crystal	system	functional	remark	neutral Cl removal energy at frozen geometry [eV]
Si(100)-2×1 passivated with one OH/H pair per dimer, OH aligned along one side of the row, after OH-to-Cl exchange at 0.8 nm⁻²	recoil ejection of Cl from the surface, PKA: Cl with 1 Cl–Si bond to the surface, depth from topmost atom: 0.14 Å, direction: outward normal, cell: 1.18 nm², temperature: 0 K	r2SCAN meta-GGA	this method missed its lab check on differences between elements' cohesive energies	4.16